DFT results

Formula  Symmetry  Case  Theory  Result
TaGe  P63/mmc  -  r2SCAN  N(E) within ~0.2 eV of E_F 0.462 states/eV per atom; mean Fermi velocity ⟨v_F⟩ 6.032 10⁵ m/s; ΔE relative to P213 208.1 meV atom⁻¹
Co2Pd3Fe  Pmm2  -1% axial strain in the [001] direction  PBEsol  N(E) within ~0.2 eV of E_F 0.998 states/eV per atom; spin polarisation near the Fermi level -73.05 %; max. atomic spin moment m_s 3.024 μ_B
ZrNb3CrN5  Imm2  -  PBEsol  N(E) within ~0.2 eV of E_F 0.430 states/eV per atom; spin polarisation near the Fermi level 6.64 %; max. atomic spin moment m_s 2.015 μ_B
Fe2NiB2  P4/mbm  -  EV93  N(E) within ~0.2 eV of E_F 0.671 states/eV per atom; spin polarisation near the Fermi level -21.70 %; max. atomic spin moment m_s 1.841 μ_B